gaseous Ir(NO), name: nitrosyliridium
functional: ωB97M-V without VV10//ωB97X-D3(BJ)
remark: not checked against measurements
static electronic polarizability (αxx + αyy + αzz)/3: 8.62 Å³

gaseous RhCp(CO)(PMe3), name: carbonyl(cyclopentadienyl)(trimethylphosphine)rhodium
functional: ωB97M-V without VV10//ωB97X-D3(BJ)
remark: not checked against measurements
static electronic polarizability (αxx + αyy + αzz)/3: 24.7 Å³

gaseous RuHF, name: fluorohydridoruthenium
functional: ωB97M-V without VV10//ωB97X-D3(BJ)
remark: not checked against measurements; a ground state's spin is unsure
static electronic polarizability (αxx + αyy + αzz)/3: 5.68 Å³

gaseous BMe2(NMe2), name: (dimethylamino)dimethylborane
functional: ωB97M-V without VV10//ωB97X-D3(BJ)
remark: not checked against measurements
static electronic polarizability (αxx + αyy + αzz)/3: 11.3 Å³